crystal; space group; theory; remark; result
Cr2CaSr4O6S2; P-4m2; r2SCAN; -; "modulus of the chromium nuclear quadrupole coupling e²Qq/h 24.4 MHz; highest-frequency Cr NQR line 12.2 MHz; EFG Vzz (S) 2.36 ×10²¹ V/m²; sulfur electric field gradient (EFG) asymmetry parameter 0.23; modulus of the sulfur nuclear quadrupole coupling e²Qq/h 3.95 MHz; highest-frequency S NQR line 1.99 MHz"
Au3Cu5Pd3; Cm; r2SCAN; -; "n(Pd 4d) per atom summed over filled states 9.5; band center ε_4d − EF of occupied Pd states -2.61 eV; n(Cu 3d) per atom summed over filled states 9.8; band center ε_3d − EF of occupied Cu states -2.38 eV; n(Au 5d) per atom summed over filled states 9.7; band center ε_5d − EF of occupied Au states -4.67 eV"
LiCa2YSe4; P2/m; r2SCAN; -; "NN Li–Se separation 2.83 Å; NN Y–Se separation 2.84 Å; NN Ca–Se separation 2.93 Å"
C2H4N8O2Rb2; P21/c; r2SCAN+rVV10; -; "K/μ 2.85; P-wave velocity VP 3.93 km/s; vt 1.92 km/s; average elastic wave velocity vm 2.16 km/s; Debye temperature (ΘD) 278 K; minimum lattice thermal conductivity κ_min 0.81 W/(m K)"
IrNiLa2O6; P-1; HSE06; -; "magnitude of the largest Ni magnetic moment within atomic spheres 1.69 Bohr magnetons; magnitude of the largest Ir magnetic moment within atomic spheres 0.51 Bohr magnetons"
ZnAu2Cu; P4/mmm; r2SCAN; -; Fermi-level density of states g(EF) in the presence of SOC 0.29 per eV per atom
TaSe2S; Cmcm; r2SCAN+rVV10; metallic, and in good metals electrons carry most of the heat; "K/μ 1.82; P-wave velocity VP 3.30 km/s; vt 1.86 km/s; average elastic wave velocity vm 2.07 km/s; Debye temperature (ΘD) 224 K; minimum lattice thermal conductivity κ_min 0.52 W/(m K)"
Fr4HfS4; I-42m; r2SCAN+rVV10; -; "EFG Vzz (Fr) 12.9 ×10²¹ V/m²; francium electric field gradient (EFG) asymmetry parameter 0.34; EFG Vzz (Hf) -1.37 ×10²¹ V/m²; hafnium electric field gradient (EFG) asymmetry parameter 0.00; modulus of the hafnium nuclear quadrupole coupling e²Qq/h 112 MHz; highest-frequency Hf NQR line 24.0 MHz"